Calculated properties

r²SCAN gives Ba2YCu2InO7 [P4/mmm] an ab-plane hole mass of 0.35 m0. r²SCAN predicts that Ba3In2O5Se [P4/mmm] has an ab-plane hole mass of 0.82 m0. r²SCAN+U+rVV10 predicts that CaCo2Mn4O12 [P1] has a hole effective mass perpendicular to the bc plane of 2.8 m0 and an effective mass of holes in the b direction of 3.2 m0. r²SCAN+rVV10 predicts that Pb3Te2S [Immm] has an effective mass of holes in the b direction of 0.097 m0, a c-axis hole mass mh,c of 0.21 m0 and a hole effective mass along [100] of 0.26 m0. r²SCAN+U predicts that Cu2ScCrO4 [P-3m1] has an ab-plane hole mass of 2.3 m0 and a c-axis hole mass mh,c of 15 m0. r²SCAN predicts that Sr7CaPt2O12 [R32] has an ab-plane hole mass of 3.0 m0 and a c-axis hole mass mh,c of 1.8 m0. r²SCAN+U gives CoRuF6 [R-3] an ab-plane hole mass of 32 m0 and a c-axis hole mass mh,c of 22 m0. r²SCAN+U predicts that Ba2FeMoO6 [Immm] has a c-axis hole mass mh,c of 2.0 m0, a hole effective mass along [100] of 4.2 m0 and an effective mass of holes in the b direction of 6.3 m0. r²SCAN gives LiGdP4O12 [C2/c] a valence-band hole effective mass at an angle of 2° to the reciprocal axis a* of 18 m0, a hole effective mass at 2 degrees from the crystallographic c direction of 22 m0 and an effective mass of holes in the b direction of 33 m0. r²SCAN+rVV10 predicts that C10H20Cl2N4Pd [P21/c] has a hole effective mass mh* at 8° from the (001) normal of 3.1 m0, an effective mass of holes in the b direction of 5.1 m0 and a valence-band hole effective mass at an angle of 8° to a of 20 m0. r²SCAN+U gives Ra2GdMoO6 [I4/mmm] an ab-plane hole mass of 3.9 m0 and a c-axis hole mass mh,c of 12 m0. r²SCAN+rVV10 gives Tl2HgCl2F2 [I4/mmm] an ab-plane hole mass of 1.6 m0 and a c-axis hole mass mh,c of 1.4 m0. r²SCAN+rVV10 gives CdTcCl6 [P-31m] an ab-plane hole mass of 4.5 m0 and a c-axis hole mass mh,c of 4.9 m0. r²SCAN gives Hf2Pd2AlBi [I-42d] an ab-plane hole mass of 0.82 m0 and a c-axis hole mass mh,c of 0.85 m0. r²SCAN+U predicts that ScAlCr2O6 [R3] has an ab-plane hole mass of 7.7 m0 and a c-axis hole mass mh,c of 3.7 m0. r²SCAN+U predicts that Cu2NiF6 [C2/c] has a c-axis hole mass mh,c of 1.7 m0.